Calculated properties

MACE-MPA-0 (machine-learned potential) run on Cu2SnGaP4 (space group I-4) finished: compression modulus = 65 GPa